LDA run on ordered Sn0.5Ge0.5Se0.5Te0.5, 2D sheet, uniaxial strain of +1.6% parallel to the shortest primitive vector, no Poisson relaxation finished: theoretical band gap = 0.66 eV
rev-vdW-DF2 run on AlTiGeN (space group No. 187), under an applied pressure of 6 GPa finished: theoretical band gap = 0.00 eV
LDA run on YAl3N4 (space group No. 221), in the YSc3N4 lattice finished: theoretical band gap = 0.34 eV
GGA-PBEsol run on TaW (space group Cmmm), +3% uniaxial strain along [100] finished: theoretical band gap = 0.00 eV